With PET-OMat-S (machine-learned potential), we obtain for MoTiSi₂C₄ [P3m1] (external pressure of 16 GPa) (remark: without LO-TO splitting) a highest phonon wavenumber at q = 0 (without LO–TO splitting) of 844 cm-1.